First-principles data

AFQMC run on TePI (P3m1) finished: cohesive energy = 2.334 eV/atom
AFQMC run on Mg3CaAs2N6 (P1) finished: cohesive energy = 4.167 eV/atom
AFQMC run on NaCl2F (P4/mmm) finished: cohesive energy = 2.586 eV/atom
AFQMC run on AlTl2H5 (P4/mmm) finished: cohesive energy = 2.329 eV/atom
AFQMC run on KRbH2Cl4 (I422) finished: cohesive energy = 2.914 eV/atom
AFQMC run on Al2SrS4 (I422) finished: cohesive energy = 4.706 eV/atom
AFQMC run on zinc-blende CdSe finished: cohesive energy = 2.588 eV/atom [lab value: CdSe (P63mc): cohesive energy = 108.8 kcal/mol (atomization energy per formula unit)]
AFQMC run on AlInB2As4 (Pmm2) finished: cohesive energy = 3.778 eV/atom
AFQMC run on Mg2CdO3 (Immm) finished: cohesive energy = 4.455 eV/atom
AFQMC run on ZnO (F-43m) finished: cohesive energy = 3.771 eV/atom [lab value: ZnO (hexagonal, P63mc): cohesive energy = 724 kJ/mol (atomization energy at 0 K)]
AFQMC run on ZnGeN2 (R-3m) finished: cohesive energy = 3.704 eV/atom
AFQMC run on GaInSTe (P1) finished: cohesive energy = 3.221 eV/atom
AFQMC run on NaClF2 (R-3m) finished: cohesive energy = 2.747 eV/atom
AFQMC run on RbI (P63/mmc) finished: cohesive energy = 2.804 eV/atom [lab value: RbI (Fm-3m): cohesive energy = 515 kJ/mol (heats of formation)]
AFQMC run on CaO (Pm-3m) finished: cohesive energy = 5.000 eV/atom [lab value: CaO (Fm-3m): cohesive energy = 5.505 eV per atom]
AFQMC run on SrAg2S2 (P-3m1) finished: cohesive energy = 3.700 eV/atom
AFQMC run on Na2RbCsS2 (P4mm) finished: cohesive energy = 2.901 eV/atom
AFQMC run on LiAlO2 (I-42d) finished: cohesive energy = 5.681 eV/atom
AFQMC run on BaSrH2N2 (Amm2) finished: cohesive energy = 3.708 eV/atom
AFQMC run on MoMg3O6 (R3) finished: cohesive energy = 5.368 eV/atom
AFQMC run on Be4Se3S (I4mm) finished: cohesive energy = 4.010 eV/atom
AFQMC run on SnS2 (Ibam) finished: cohesive energy = 3.531 eV/atom [lab value: SnS2 (P-3m1): cohesive energy = 3.49 eV per atom (heats of formation)]
AFQMC run on Te2AsPCl2 (Pm) finished: cohesive energy = 2.605 eV/atom
AFQMC run on PbCa2 (Fm-3m) finished: cohesive energy = 2.827 eV/atom
AFQMC run on Ca2NH (P-3m1) finished: cohesive energy = 3.455 eV/atom
AFQMC run on KRbSSe (P3m1) finished: cohesive energy = 2.910 eV/atom
AFQMC run on zinc-blende MgTe finished: cohesive energy = 3.053 eV/atom [lab value: MgTe (phase not stated): cohesive energy = 571 kJ/mol, or 2.96 eV per atom (heats of formation)]
AFQMC run on GaCsAsH (P3m1) finished: cohesive energy = 2.732 eV/atom
AFQMC run on CdBeSe2 (C2) finished: cohesive energy = 3.252 eV/atom
AFQMC run on Ga3BP4 (Pmm2) finished: cohesive energy = 4.009 eV/atom
AFQMC run on Be2GeSiP4 (I-4) finished: cohesive energy = 4.145 eV/atom
AFQMC run on BaCaBO3F (P-6) finished: cohesive energy = 6.017 eV/atom